According to r2SCAN+rVV10, SnI₄O₁₂ (2L) (remark: this method failed a lab check: normal stiffness) has a perpendicular interlayer spring constant per unit area (k⊥) of 132.9 GPa/nm.

At the r2SCAN+rVV10 level, MoCl₃ (2L) (remark: this method failed a lab check: normal stiffness) shows a perpendicular interlayer spring constant per unit area (k⊥) of 49.6 GPa/nm.